NdNi4B (P6/mmm) was studied in DFT-r2SCAN, where its CIE 1976 lightness equals 82, its color coordinate a* equals 1, its CIELAB b* equals 5 and its C* equals 5.
Ta2TeSe2 (P21/m) was studied in DFT-r2SCAN, where its CIE 1976 lightness equals 66, its color coordinate a* equals -1, its CIELAB b* equals -3 and its C* equals 3.
AlPd4Y2Ge3 (P-4m2, #115) was studied in DFT-r2SCAN, where its CIE 1976 lightness equals 77, its color coordinate a* equals 2, its CIELAB b* equals 11 and its C* equals 11.
Al4CuRh5 (P4/mmm, #123) was studied in DFT-r2SCAN, where its CIE 1976 lightness equals 76, its color coordinate a* equals 4, its CIELAB b* equals 1 and its C* equals 4.
Within DFT-r2SCAN, AlZnZr3 (Cmcm, #63) is found to have a CIE 1976 lightness of 82, a color coordinate a* of -3, a CIELAB b* of 2 and a C* of 3.
Within DFT-r2SCAN, ZnPd8Mg2 (P4/mmm, #123) is found to have a CIE 1976 lightness of 81, a color coordinate a* of 0.00, a CIELAB b* of 0.00 and a C* of 1.
Ga2AuPt (C2/m, #12) was studied in DFT-r2SCAN, where its CIE 1976 lightness equals 81, its color coordinate a* equals 0.00, its CIELAB b* equals 3 and its C* equals 3.
Ga4InAg3Ba2 (P-4m2, #115) was studied in DFT-r2SCAN, where its CIE 1976 lightness equals 81, its color coordinate a* equals 2, its CIELAB b* equals 9 and its C* equals 9.
Within DFT-r2SCAN, Zn8Au2Zr (Immm, #71) is found to have a CIE 1976 lightness of 83, a color coordinate a* of -1, a CIELAB b* of 0.00 and a C* of 1.
ZnPd3La2P4 (P-4m2, #115) was studied in DFT-r2SCAN, where its CIE 1976 lightness equals 72, its color coordinate a* equals -2, its CIELAB b* equals -3 and its C* equals 3.
Within DFT-r2SCAN, Al4Pd2Ca (P4_2/mnm, #136) is found to have a CIE 1976 lightness of 84, a color coordinate a* of 0.00, a CIELAB b* of 5 and a C* of 5.
Within DFT-r2SCAN, YPtCuGe2 (I-4m2) is found to have a CIE 1976 lightness of 74, a color coordinate a* of 3, a CIELAB b* of 3 and a C* of 4.